Calculated properties

At the r²SCAN+rVV10 level, P-4m2 InGaSb2(112) [zincblende (110)] on P42/mnm ZnF2(100) shows a work of separation W_sep of 0.591 J/m^2, a shortest nearest-neighbour distance across the interface of 2.00 Å and an interfacial dipole shift of -0.829 eV.